BaCuO2 (Cmcm), (110) surface, ending in Ba over O; r²SCAN; isotropic part of the surface stress tensor (positive for tension) 1.2 N/m
La2GeS (I41/amd), (001) surface, ending in La2GeS over La2GeS; r²SCAN+rVV10; isotropic part of the surface stress tensor (positive for tension) 1.0 N/m
LaRhSn2 (Cmcm), (131) surface, ending in Rh over Sn; r²SCAN; isotropic part of the surface stress tensor (positive for tension) 0.7 N/m
W2MoCoB3 (Cmcm), (001) slab, outermost layer a half-occupied layer of Co, subsurface WB; r²SCAN; isotropic part of the surface stress tensor (positive for tension) 4.1 N/m
W3CoB3 (Cmcm), (100) surface, ending in W3CoB3 over W3CoB3; r²SCAN; isotropic part of the surface stress tensor (positive for tension) 3.3 N/m
Hg2Ge2AsP3 (C2), (20-1) slab, outermost layer a half-occupied layer of P, subsurface Hg; r²SCAN; isotropic part of the surface stress tensor (positive for tension) 1.5 N/m
Y3As2Te (P-3m1), (10-12) slab, outermost layer Y, subsurface YAs2Te; r²SCAN+rVV10; isotropic part of the surface stress tensor (positive for tension) 1.3 N/m
TiMoN2 (Pmmn), (010) slab, outermost layer a half-occupied layer of N, subsurface TiMo; r²SCAN; isotropic part of the surface stress tensor (positive for tension) 0.4 N/m
BaSr3Bi2O (I4mm), (110) slab, outermost layer a half-occupied layer of Sr, subsurface BaSrBi2O; r²SCAN+rVV10; isotropic part of the surface stress tensor (positive for tension) 0.3 N/m
β-BaZn2As2 (I4/mmm), (101) slab, outermost layer a half-occupied layer of Ba, subsurface Zn; r²SCAN; isotropic part of the surface stress tensor (positive for tension) 0.2 N/m
Ca3Al2Si2 (Immm), (013) slab, outermost layer Ca, subsurface Al; r²SCAN; isotropic part of the surface stress tensor (positive for tension) 0.1 N/m
Hf5Si4 (P4_12_12), (100) slab, outermost layer Si, subsurface a half-occupied layer of Hf and Hf2Si; r²SCAN; isotropic part of the surface stress tensor (positive for tension) 2.2 N/m
LaGa2Al2 (I4/mmm), (101) slab, outermost layer a half-occupied layer of La, subsurface Al; r²SCAN; isotropic part of the surface stress tensor (positive for tension) 0.9 N/m
Ca2Pt2Ge (C2/c), (001) slab, outermost layer a half-occupied layer of Ge, subsurface Ca; r²SCAN; isotropic part of the surface stress tensor (positive for tension) 0.8 N/m
CaN2 (I4/mmm), (101) slab, outermost layer a half-occupied layer of N, subsurface a half-occupied layer of N and Ca; r²SCAN; isotropic part of the surface stress tensor (positive for tension) -0.1 N/m
Fe2AlO4 spinel (Fd-3m), (111) slab, outermost layer a half-occupied layer of Fe, subsurface Al; r²SCAN; isotropic part of the surface stress tensor (positive for tension) -3.4 N/m
MnInF3 (P-1), (010) slab, outermost layer F, subsurface In; r²SCAN+U+rVV10; isotropic part of the surface stress tensor (positive for tension) 0.6 N/m
Zr5Sn3 (P6_3/mcm), (10-11) slab, outermost layer a half-occupied layer of Zr, subsurface Sn; r²SCAN; isotropic part of the surface stress tensor (positive for tension) 1.1 N/m
SrPdSb2 (Cmcm), (131) surface, ending in Pd over Sb; r²SCAN+rVV10; isotropic part of the surface stress tensor (positive for tension) 1.1 N/m
HoBi2O4Cl (P4/mmm), (001) slab, outermost layer a half-occupied layer of Cl, subsurface Bi; r²SCAN (remark: 4f levels left out); isotropic part of the surface stress tensor (positive for tension) 0.1 N/m
Sr3Zn2In4 (C2/m), (010) slab, outermost layer Sr3Zn2In4, subsurface Sr3Zn2In4; r²SCAN; isotropic part of the surface stress tensor (positive for tension) 0.8 N/m
AuCu3-type YIn3 (Pm-3m), (111) surface, ending in YIn3 over YIn3; r²SCAN; isotropic part of the surface stress tensor (positive for tension) 2.0 N/m
Y5Ir3 (P6_3/mcm), (0001) slab, outermost layer a half-occupied layer of Y, subsurface Y3Ir3; r²SCAN; isotropic part of the surface stress tensor (positive for tension) 1.0 N/m
Heusler Ru2TiSn, (111) slab, outermost layer a half-occupied layer of Ti, subsurface Ru; r²SCAN; isotropic part of the surface stress tensor (positive for tension) -0.4 N/m